At the GGA-PBEsol level, AuBiNb2O6 (Pmm2) (on the lattice of AuBiV2O6) shows an average nearest-neighbor distance of 2.068 angstrom and a ⟨d⟩ from the Nb site to its 5 NNs of 1.965 angstrom.

At the PBE+D3(BJ) level, ZnGeN2 (P-6m2, No. 187) (on the lattice of ZnSiN2) shows a near-Fermi-level density of states (DOS, window half-width ≈ 0.2 eV) of 0.280 states/eV per atom and an average vF of 4.283 10⁵ m/s.

According to GGA-PBEsol, Li3Al2 (R-3m) (+3% biaxial strain in the (0001) plane) has a near-Fermi-level density of states (DOS, window half-width ≈ 0.2 eV) of 0.207 states/eV per atom, an elastic strain energy of 10.96 meV/atom and a mean in-plane stress σ∥ (positive = tensile) of 3.410 GPa.

According to RPBE, La2CoTiO6 (P4/mmm, No. 123) has a near-Fermi-level density of states (DOS, window half-width ≈ 0.2 eV) of 0.133 states/eV per atom and a spin polarization near the Fermi level of 27.48 %.

At the LDA level, Tl2Ga2SeTe3 (Fmm2, No. 42) (+2% biaxial strain in the (100) plane) shows a calculated Eg (direct) of 0.155 eV.

At the TPSS level, Pb2CuIn (P4/mmm, No. 123) (on the lattice of Pt2CuIn) shows a near-Fermi-level density of states (DOS, window half-width ≈ 0.2 eV) of 0.300 states/eV per atom and an average vF of 12.30 10⁵ m/s.

According to GGA-PBE, Ti2Ni2GeSi3 (Pm, No. 6) (+2% uniaxial strain along [100], other dimensions held) has a calculated band gap Eg of 0.00 eV.

According to PET-OMat-S (machine-learned potential), SnGe3Te4 (R-3m) (+2.4% biaxial strain in the (10-10) plane) has a cell volume per atom of 29.2 Å³/atom.

According to PW91, a sheet of MoTe2 (+1.5% biaxial strain in its plane) has a valence band maximum below the vacuum level of 5.02 eV.

According to LDA, B2NAs (P-6m2, No. 187) (on the lattice of B2NP) has a near-Fermi-level density of states (DOS, window half-width ≈ 0.2 eV) of 0.002 states/eV per atom.

According to GGA-PBEsol, Mg2HfTiO6 (P4/mmm, No. 123) has a cell volume per atom of 12.1 Å³/atom.

According to r²SCAN, NaMnH3 (Pm-3m, No. 221) (remark: not the ground state; doubtful) has a harmonic mean of the directional hole effective masses of 1.109 m_0.